## monoclinic ordered Sc₂S₀.₅Se₀.₅Te₂ (Cm)
r²SCAN+D3(BJ) results
remark: doubtful
electron effective mass: 0.60 m₀

## rhombohedral ordered Sn₀.₅Si₀.₅O₂ (R3m)
PBEsol+D3(BJ) results
electron effective mass: 0.65 m₀

## trigonal SrCaMgH₆ (P3m1)
r2SCAN meta-GGA results
electron effective mass: 0.47 m₀

## tetragonal KHBr₂ (I4/mcm), +3% shear strain between [001] and [100]
rSCAN results
electron effective mass: 0.35 m₀

## orthorhombic PbZn₂O₃ (Immm)
DFT-LDA results
electron effective mass: 0.96 m₀

## trigonal LaYSn₂Sb₂O₁₂ (P31m), +2.25% biaxial strain in the (0001) plane, other dimensions held
TM results
electron effective mass: 0.46 m₀

## cubic ordered Sr₀.₂₅Ca₀.₇₅Po (Pm3̄m), +1.5% biaxial strain in the (110) plane
DFT (PBEsol) results
electron effective mass: 0.34 m₀

## tetragonal BaZrO₃ (I4/mcm), +2.25% shear strain between [100] and [001]
optPBE-vdW results
remark: doubtful: the result may have an error that comes from the set-up or the analysis
electron effective mass: 0.55 m₀